| crystal | symmetry | case | functional | remark | E_surf [J/m^2] |
|---|---|---|---|---|---|
| aluminum antimonide | - | (110) surface plane, 13.1 Å slab | RPBE | doubtful: it includes the strain energy of another functional's geometry | 0.48 |
| Ag1 K1 O3 Si1 | #15 | (001) surface plane, 7.5 Å slab | r²SCAN | - | 0.25 |
| Co2GeSi | P21 | (100) surface, 13.5 Å film | PBEsol | - | 1.77 |
| Pb4 S2 Se1 Te1 | #160 | (11-20) surface plane, 8.8 Å slab | BLYP | doubtful: it includes the strain energy of another functional's geometry | 0.16 |